Calculated properties

wz-GaN:Mg,Ti with 16.7% Mg and 16.7% Ti as percentages of all cation sites, (0001)-oriented film at +2% epitaxial strain, biaxial, one Ga32Mg8Ti8N48 special quasirandom structure, uniform switching through the hexagonal layered (h-BN-type) phase by DFT (LDA) (remark: the same calculation in r2SCAN+rVV10 missed its lab check; real films switch at far lower fields) → intrinsic coercive field from the path's steepest slope (forward) 20.6 MV/cm, intrinsic coercive field from the path's steepest slope (backward) 20.8 MV/cm